Calculated properties

| formula | symmetry | theory | net spin moment [μB/atom] |
|---|---|---|---|
| In<sub>2</sub>AlO<sub>4</sub> | No. 194 | r2SCAN meta-GGA | 0.00 |
| Ti<sub>24</sub>W<sub>32</sub>C<sub>39</sub> | No. 160 | r2SCAN meta-GGA | 0.00 |